Simulation summary

Q: What does r2SCAN give for Li2Mn2OTe2 in I4/mmm?
A: The largest altermagnetic splitting is 1.18 eV, the mean altermagnetic splitting is 0.446 eV and the lead of the best altermagnetic order over the best other is 0.9 meV per magnetic atom.

Task: estimate the HSE06 result for the potassium magnesium chromium fluoride K2MgCrF6 in P4/mmm, tetragonal.
Answer: narrowing of the HSE06 gap on aligning the spins 1.37 eV and HSE06 gap with parallel spins 2.49 eV

Task: estimate the r²SCAN+rVV10 result for As4Te3 in R-3m, rhombohedral.
Answer: density 6.10 g/cm³, cohesive energy 2.77 eV/atom and states at Fermi level 0.099 per eV per atom

Q: What does r²SCAN+rVV10 give for the manganese titanium sulfide Mn2TiS6 in P-3m1, trigonal?
A: The density is 3.47 g/cm³, the energy above competing phases is -1 meV/atom and the cohesive energy is 4.40 eV/atom.